Mo3Al in Pm-3n, freestanding 0.43 nm (100) film, 3-atomic-layer film, mixed Al–Mo termination at each surface
functional: RPBE on rescaled r2SCAN geometries
remark: functionals differ widely on its moments
largest atomic magnetic moment: 0.00 μB

RuAl in Pm-3m, free-standing 1.2 nm diameter [110] nanowire, 36 atoms per repeat, as Al18Ru18
functional: RPBE on rescaled r2SCAN geometries
remark: functionals differ widely on its moments
largest atomic magnetic moment: 0.75 μB
lowest atomic magnetic moment (negative if opposed to the largest): -0.69 μB
net sum of the atomic magnetic moments (per 36-atom cell): 1.74 μB

TiSi2 in Cmcm, free-standing 0.55 nm diameter [100] nanowire, 6 atoms per repeat, as Ti2Si4
functional: PBEsol on rescaled r2SCAN geometries
largest atomic magnetic moment: 0.25 μB
lowest atomic magnetic moment (negative if opposed to the largest): 0.00 μB
net sum of the atomic magnetic moments (per 6-atom cell): 0.48 μB

Co in Fm-3m, free-standing 0.61 nm diameter [110] nanowire, 7 atoms per repeat
functional: DFT-PBEsol
remark: a lower magnetic state may have been missed
largest atomic magnetic moment: 1.79 μB
lowest atomic magnetic moment (negative if opposed to the largest): 1.66 μB
net sum of the atomic magnetic moments (per 7-atom cell): 12.34 μB

PtAl in P2_13, free-standing wire, 1.5 nm across and running along [110],, 84 atoms per unit cell, composition Al42Pt42
functional: DFT-r2SCAN
remark: magnetic here, unlike the bulk, perhaps spuriously; functionals differ widely on its moments
largest atomic magnetic moment: 0.14 μB
lowest atomic magnetic moment (negative if opposed to the largest): -0.01 μB
net sum of the atomic magnetic moments (per 84-atom cell): 0.21 μB

TiN (titanium(III) nitride) in Fm-3m, freestanding 3.06 nm (111) film, 25-layer slab, Ti-terminated on both sides
functional: DFT-r2SCAN
remark: magnetic here, unlike the bulk, perhaps spuriously
largest atomic magnetic moment: 0.48 μB
lowest atomic magnetic moment (negative if opposed to the largest): -0.12 μB
net sum of the atomic magnetic moments (per 25-atom cell): 0.74 μB

CoSi (cobalt monosilicide) in P2_13, freestanding 0.66 nm (100) film, 12 atomic layers, both surfaces ending in Co/Si, truncated 0.87 Å above the next Co/Si layer, ordered top-side F adsorbate layer, 5.2 × 10¹⁴ atoms/cm²
functional: PBEsol on rescaled r2SCAN geometries
remark: functionals differ widely on its moments
largest atomic magnetic moment: 0.22 μB
lowest atomic magnetic moment (negative if opposed to the largest): -0.03 μB
net sum of the atomic magnetic moments (per 13-atom cell): 0.84 μB

NbP (niobium monophosphide) in I4_1md, freestanding 0.66 nm (112) film, Nb-terminated upper face, dissimilar lower face, 6 atomic layers
functional: DFT-r2SCAN
remark: magnetic here, unlike the bulk, perhaps spuriously; functionals differ widely on its moments
largest atomic magnetic moment: 0.83 μB
lowest atomic magnetic moment (negative if opposed to the largest): -0.03 μB
net sum of the atomic magnetic moments (per 12-atom cell): 2.82 μB

NbAs (niobium monoarsenide) in I4_1md, freestanding 1.77 nm (001) film, 12 atomic planes, different top and bottom terminations (top: Nb), ordered array of 8.3 H adatoms per nm² on the upper surface
functional: PBEsol on rescaled r2SCAN geometries
remark: functionals differ widely on its moments
largest atomic magnetic moment: 0.00 μB

TiSi in Pnma, free-standing 0.55 nm diameter [001] nanowire, 8 atoms per repeat, as Ti4Si4
functional: RPBE on rescaled r2SCAN geometries
largest atomic magnetic moment: 0.69 μB
lowest atomic magnetic moment (negative if opposed to the largest): -0.04 μB
net sum of the atomic magnetic moments (per 8-atom cell): 1.65 μB

Rh in Fm-3m, free-standing 1.32 nm thick (111) film, 6 atomic layers
functional: PBEsol on rescaled r2SCAN geometries
remark: functionals differ widely on its moments
largest atomic magnetic moment: 0.00 μB

IrAl in Pm-3m, free-standing wire, 0.48 nm across and running along [100],, 4 atoms per unit cell, composition Al2Ir2
functional: DFT-r2SCAN
remark: magnetic here, unlike the bulk, perhaps spuriously
largest atomic magnetic moment: 0.47 μB
lowest atomic magnetic moment (negative if opposed to the largest): -0.02 μB
net sum of the atomic magnetic moments (per 4-atom cell): 0.90 μB

TaP (tantalum monophosphide) in I4_1md, freestanding 2.28 nm (001) film, Ta-terminated upper face, dissimilar lower face, 16 atomic layers
functional: PBEsol on rescaled r2SCAN geometries
remark: functionals differ widely on its moments
largest atomic magnetic moment: 0.00 μB

WSi2 (tungsten silicide) in I4/mmm, freestanding 0.68 nm (110) film, 3 atomic layers thick, top surface covered by an ordered fluorine overlayer at 5.6 atoms nm⁻²
functional: RPBE on rescaled r2SCAN geometries
largest atomic magnetic moment: 0.26 μB
lowest atomic magnetic moment (negative if opposed to the largest): 0.00 μB
net sum of the atomic magnetic moments (per 10-atom cell): 0.43 μB

SiC (carborundum) in P6_3mc, decohesion between adjacent (10-11) planes, 4H crystal split into Si- and C-terminated halves between atomic planes separated by 0.48 Å
functional: DFT-r2SCAN
largest atomic magnetic moment (at a rigid opening of 1.05 Å): 0.21 μB
largest atomic magnetic moment (at a rigid opening of 1.4 Å): 0.41 μB
largest atomic magnetic moment (at a rigid opening of 1.9 Å): 0.68 μB
largest atomic magnetic moment (at a rigid opening of 2.6 Å): 0.85 μB
largest atomic magnetic moment (at a rigid opening of 3.6 Å): 0.89 μB

Ir (iridium) in Fm-3m, free-standing wire, 0.43 nm across and running along [100],, periodic cell containing 4 atoms
functional: DFT-r2SCAN
remark: magnetic here, unlike the bulk, perhaps spuriously; another spin state competes; a lower magnetic state may have been missed
largest atomic magnetic moment: 1.13 μB
net sum of the atomic magnetic moments (per 4-atom cell): 4.52 μB

Ru (elemental ruthenium) in P6_3/mmc, freestanding 0.23 nm (10-10) film, slab of 2 atomic layers cleaved to leave Ru 0.78 Å above the underlying plane on each face
functional: PBEsol on rescaled r2SCAN geometries
remark: the relaxation wasn't fully converged
largest atomic magnetic moment: 0.80 μB
net sum of the atomic magnetic moments (per 2-atom cell): 1.60 μB

WC (tungsten monocarbide) in P-6m2, free-standing wire, 0.87 nm across and running along [0001],, 16 atoms per unit cell, composition W8C8
functional: RPBE on rescaled r2SCAN geometries
largest atomic magnetic moment: 0.13 μB
lowest atomic magnetic moment (negative if opposed to the largest): -0.12 μB
net sum of the atomic magnetic moments (per 16-atom cell): 0.17 μB

TaN (tantalum(III) nitride) in P-6m2, freestanding 2.16 nm (0001) film, 15-layer slab, Ta-terminated on both sides
functional: PBEsol on rescaled r2SCAN geometries
remark: functionals differ widely on its moments
largest atomic magnetic moment: 0.00 μB

Si (elemental silicon) in Fd-3m, cleavage along a (111) plane decorated with H interstitials, 1.95 H atoms/nm² (1 per 4 primitive surface cells), charge-neutral supercell, cleaved between atomic layers 2.36 Å apart
functional: DFT-r2SCAN
remark: may be of another magnetic state
largest atomic magnetic moment (at a rigid opening of 0.25 Å): 0.10 μB
largest atomic magnetic moment (at a rigid opening of 0.45 Å): 0.17 μB
largest atomic magnetic moment (at a rigid opening of 0.55 Å): 0.19 μB
largest atomic magnetic moment (at a rigid opening of 0.65 Å): 0.20 μB
largest atomic magnetic moment (at a rigid opening of 0.9 Å): 0.21 μB
largest atomic magnetic moment (at a rigid opening of 1.4 Å): 0.22 μB

TiAl (titanium monoaluminide) in P4/mmm, free-standing wire, 0.45 nm across and running along [100],, indices of the four-atom cell, 4 atoms per repeat, as Al2Ti2
functional: DFT-r2SCAN
remark: magnetic here, unlike the bulk, perhaps spuriously
largest atomic magnetic moment: 0.96 μB
lowest atomic magnetic moment (negative if opposed to the largest): -0.09 μB
net sum of the atomic magnetic moments (per 4-atom cell): 1.74 μB

Cu (copper) in Fm-3m, freestanding 1.24 nm (111) film, 6 atomic layers thick, top surface covered by an ordered nitrogen overlayer at 9 atoms nm⁻²
functional: DFT-r2SCAN
remark: the adsorbed layer is unstable against desorbing as molecules
largest atomic magnetic moment: 0.00 μB

Pt (platinum) in Fm-3m, freestanding 0.42 nm (110) film, 3-layer slab
functional: r2SCAN on rescaled PBEsol geometries
largest atomic magnetic moment: 0.56 μB
lowest atomic magnetic moment (negative if opposed to the largest): 0.23 μB
net sum of the atomic magnetic moments (per 3-atom cell): 1.35 μB

MoSi2 in I4/mmm, free-standing 0.39 nm thick (001) film, 3 atomic layers, both faces Si-terminated and cut 1.29 Å above the next Mo layer
functional: PBEsol on rescaled r2SCAN geometries
remark: the relaxation wasn't fully converged; functionals differ widely on its moments
largest atomic magnetic moment: 0.00 μB